Calculated properties

Task: estimate the r2SCAN meta-GGA result for aluminum tantalum sulfide (AlTa4S8) [P6_3/mmc].
Answer: heat of formation -1.26 eV/atom

Q: What does r²SCAN+rVV10 give for CdSn2Br6 [R-3m]?
A: The heat of formation is -0.86 eV/atom.

Task: estimate the r2SCAN meta-GGA result for intermetallic TiVIr2 [Amm2].
Answer: heat of formation -0.78 eV/atom

Q: What does r2SCAN meta-GGA give for copper protactinium sulfide (CuPaS3) [Cmcm]?
A: The heat of formation is -1.36 eV/atom.

Task: estimate the r2SCAN meta-GGA result for strontium gold indium antimonide (SrAu6InSb2) [Cmcm].
Answer: heat of formation -0.32 eV/atom

Task: estimate the r2SCAN meta-GGA result for Cu2ZrTeSeS [C2/m].
Answer: heat of formation -0.81 eV/atom

Q: What does r²SCAN+rVV10 give for WMoTeSeS2 [P3m1]?
A: The heat of formation is -0.63 eV/atom.

Task: estimate the r2SCAN meta-GGA result for intermetallic In5SnBi [P4/mmm].
Answer: heat of formation 0.06 eV/atom

Q: What does r2SCAN meta-GGA give for intermetallic NbCr2Ni9 [P4/mmm]?
A: The heat of formation is -0.07 eV/atom.

Task: estimate the r2SCAN meta-GGA result for CaSbO2Br [P2_1/m].
Answer: heat of formation -2.16 eV/atom

Task: estimate the r2SCAN meta-GGA result for Rb2NaRh3F12 [R-3m].
Answer: heat of formation -2.25 eV/atom

Q: What does r2SCAN meta-GGA give for SrSn(IO3)6 [R-3]?
A: The heat of formation is -0.74 eV/atom.

Task: estimate the r2SCAN meta-GGA result for intermetallic TiCo2Zn [P4/mmm].
Answer: heat of formation -0.28 eV/atom

Q: What does r2SCAN meta-GGA give for rubidium lithium beryllium chloride (RbLiBeCl4) [P2_1/m]?
A: The heat of formation is -1.97 eV/atom.

Q: What does r2SCAN meta-GGA give for YCmV2O8 [I-4m2]?
A: The heat of formation is -3.23 eV/atom.

Q: What does r2SCAN meta-GGA give for intermetallic YTa2Fe3 [P4/mmm]?
A: The heat of formation is 0.07 eV/atom.

Q: What does r2SCAN meta-GGA give for Ti3MoIn2 [Cmmm]?
A: The heat of formation is -0.26 eV/atom.

Task: estimate the r²SCAN+rVV10 result for C7H12ClNO3S [P-1].
Answer: heat of formation -0.42 eV/atom

Task: estimate the r2SCAN meta-GGA result for molybdenum palladium platinum nitride (Mo3PdPtN) [P2_13].
Answer: heat of formation -0.33 eV/atom

Q: What does r2SCAN meta-GGA give for actinium magnesium niobium oxide (Ac2MgNbO6) [P2_1/c]?
A: The heat of formation is -3.33 eV/atom.

Task: estimate the r²SCAN+rVV10 result for C16H16Se2 [P2_1/c].
Answer: heat of formation 0.00 eV/atom

Q: What does r2SCAN meta-GGA give for Sr10N5Br4Cl [R-3m]?
A: The heat of formation is -1.55 eV/atom.

Q: What does r²SCAN+rVV10 give for intermetallic Y5AlBi2 [Pnma]?
A: The heat of formation is -0.73 eV/atom.

Task: estimate the r²SCAN+U result for FeV3(PO4)6 [R3].
Answer: heat of formation -2.32 eV/atom